DFT results

Calculations on K$_{2}$TeIBr$_{3}$ (space group Fmm2) with PET-MAD-S 1.6 (machine-learned potential) yield a shear modulus (Hill average) of 5.47 GPa, a Young's modulus (Hill average) of 14.13 GPa, a highest zone-centre vibration of the computed cell of 158.0 cm⁻¹, an energy of mixing from K2TeI4 and K2TeBr4 in the I4/mmm structure of 4.019 meV/atom, a Poisson's ratio (Hill average) of 0.292 and a longitudinal speed of sound in a polycrystal of 2.285 km/s.
Calculations on hexagonal Ni$_{3}$In with WC yield a density of states within about 0.4 eV of the Fermi level of 1.169 states/eV per atom, a spin polarisation near the Fermi level of -19.40 % and a largest spin moment on one atom of 0.165 μB.
Calculations on LiCa$_{4}$Sc$_{3}$ (space group Cmmm) with PBEsol yield a volume of 30 Å³/atom.
Calculations on neutral tin on the indium site in Sr$_{3}$PtIn$_{3}$Sn$_{2}$ (space group P31m) (supercell of 27 atoms) with WC yield a density of states within about 0.4 eV of the Fermi level of 0.381 states/eV per atom.
With PBEsol, we obtain for a manganese-for-ruthenium substitution in Na$_{4}$RuH$_{6}$ (space group R-3c) (substitution level 1/4) a net spin moment of the cell of 1 μB and a largest spin moment on one atom of 0.892 μB.
With r2SCAN, we obtain for the (110) surface of Mg4Sc5Al (space group P4/mmm) (5.0 Å film) a mean distance to the nearest neighbour of 2.993 Å, a distance between the film's outermost nuclei of 3.522 Å and a shortest distance between two atoms of 2.953 Å.
With HSEsol, we obtain for HfTa$_{3}$V$_{4}$C$_{8}$ (space group Pm) a density of states within about 0.4 eV of the Fermi level of 0.318 states/eV per atom.
Calculations on a neutral N vacancy in Ti2N (space group P-3m1) (27-atom cell, N-rich) with HSE06 (remark: doubtful: it includes the strain energy of another functional's geometry) yield a formation energy of 4.3 eV.
With PBEsol, we obtain for a chromium-for-iron substitution (next to 4 Co, 4 Fe and 4 Pd) in Fe$_{5}$Co$_{2}$Pd$_{2}$Ni (space group P4/mmm) (x_Cr = 10%) (remark: doubtful) a lattice constant a of 2.615 Å, a lattice constant c of 17.26 Å, a mean distance from the doped site to its 12 nearest neighbours of 2.574 Å and a change in volume per atom of -0.363 %.
Calculations on a HfZrBi(001) slab (space group Pnma) (14.2 Å thick layer) with HISS+SOC yield a theoretical band gap of 0.0 eV.
With HSE06, we obtain for a hafnium-for-zirconium substitution in ZrTiN (space group Pmmn) (x_Hf = 25%) a density of states within about 0.4 eV of the Fermi level of 0.498 states/eV per atom.
Calculations on a lithium-for-magnesium substitution (14-fold site) in BaMg$_{6}$Sn$_{2}$ (space group P4/mmm) (substitution level 1/24) with r²SCAN+SOC yield a substitution energy of -0.3 eV.
Calculations on an ordered Sr$_{0.8}$Ca$_{0.2}$O(001) slab (space group I4/m) (7.6 Å thick layer) with r2SCAN yield a theoretical band gap of 2.9 eV.
Calculations on a CaHgO$_{2}$(11-20) slab (space group P6$_{3}$/mmc) (3.6 Å thick layer) with SOGGA (remark: doubtful: it includes the strain energy of another functional's geometry) yield a surface energy of 0.5 J/m2.
With HSE06, we obtain for Pt substituting for Pd in Ca2Pd2Cu (space group C2/m) (1 in 12) a substitution energy of -0.4 eV.
Calculations on a (10-10) film of Fe$_{6}$Co$_{5}$Ni (roughly 10 Å in thickness, a {211} face of the cubic parent, outermost iron substituted with molybdenum) with BEEF-vdW (remark: doubtful: the cells may differ in a second way, such as a distortion that only some of them made, so their differences needn't come from the stated change) yield a work function of 4.4 eV.
With PBEsol+D3, we obtain for the (010) surface of Li2O (space group Pnma) (9.3 Å film) a theoretical smallest direct gap of 2.692 eV.
Calculations on PtHg$_{4}$Cu$_{3}$ (space group Pmmm) with HSE06 yield a theoretical band gap of 0.0 eV.
With r2SCAN, we obtain for ZrTa5Ir2 (space group P-4m2) a density of 16.47 g/cm³, a mean distance to the nearest neighbour of 2.657 Å, a lattice constant a of 5.184 Å, a lattice constant c of 5.179 Å, a mean distance from Zr to its 14 nearest neighbours of 3.016 Å and a mean distance from Ta to its 14 nearest neighbours of 3.010 Å.
Calculations on a Zr$_{6}$B$_{2}$CS$_{3}$(100) slab (space group C2/m) (15.0 Å thick layer) with PBEsol yield a work function of 3.7 eV.
With HISS, we obtain for NiSeS (space group P2$_{1}$3) a density of states within about 0.4 eV of the Fermi level of 0.517 states/eV per atom.
With LDA, we obtain for a (10-10) film of La$_{2}$Ir (around 11 Å in thickness) a density of states within about 0.2 eV of the Fermi level of 0.982 states/eV per atom.
With r2SCAN, we obtain for a FePt$_{4}$Pd(110) slab (space group P4/mmm) (7.7 Å thick layer) a magnetic moment of 0.8 μB/atom.
With PBEsol, we obtain for a zinc-for-magnesium substitution in Mg$_{2}$Hf$_{2}$Ti (space group I4/mmm) (substitution level 1/10) a density of states within about 0.4 eV of the Fermi level of 0.756 states/eV per atom.